With r²SCAN ΔSCF on r²SCAN+rVV10 geometries, we obtain for a surface Ir atom (bonded to 9 Ir, and to Al of the adsorbate; level with the adsorbate-free surface's top heavy atom) beside intact adsorbed AlEt3 on bare Ir(111) (coverage 0.98 per nm²) (remark: its lab check passed, but had no case like this; partly dissociated, with a bond stretched by over 18%) a core-level Ir 4f7/2 binding energy (from the Fermi level, calibrated to one measured line) of 60.29 eV, a core-level Ir 4f7/2 binding-energy shift (relative to the substrate's own line) of -0.52 eV, an initial-state part of the Ir 4f7/2 shift (relative to the substrate's own line) of -0.61 eV and a final-state (screening) part of the Ir 4f7/2 shift (relative to the substrate's own line) of 0.09 eV.